r²SCAN predicts that Y2VO4(PO4) (I-4m2) has a no of 1.829 and a refractive index nc (E ∥ c) of 1.991.

r²SCAN gives orthorhombic Al3CaLaO7 (Cmm2, no. 35) a refractive index na (E ∥ a) of 1.753, a refractive index for polarisation parallel to the b-axis of 1.791 and a refractive index nc (E ∥ c) of 1.767.

r²SCAN predicts that Ti2RuPdSb2 (I-42d) has a no of 4.377 and a refractive index nc (E ∥ c) of 4.393.

r²SCAN predicts that monoclinic ordered K0.5Li0.5NH2SO3 (P21, no. 4) has a refractive index with the optical electric field at polar angle 3° from the z-axis and azimuthal angle 180° from the x-axis of 1.495, a refractive index for polarisation parallel to the b-axis of 1.498 and a refractive index with the optical electric field at polar angle 87° from the z-axis and azimuthal angle 0° from the x-axis of 1.502.